First-principles data

MACE-MPA-0 (machine-learned potential) predicts that monoclinic ordered Ge0.5Si0.5O2 in Cc, No. 9 has an energy relative to the Cm ordering with 75% unlike pairs of -5.007 meV/atom.